Computed values

When AlB2As3 (I-4m2) is calculated with PET-MAD-S 1.6 (machine-learned potential), the bulk modulus is 99 GPa.